Simulation summary

compound, space group, system, method, remark, result
Si2GeSn, R3m, -, PET-OMat-S (machine-learned potential), -, heat of formation 0.1 eV per atom
Ga5Al2Sb7, Imm2, "neutral Al vacancy, 28-atom cell", DFT-HSE06, doubtful, calculated largest energy gap near the Fermi level 0.310 eV; cell spin magnetic moment 0.250 μB; max. atomic spin moment ms 0.056 μB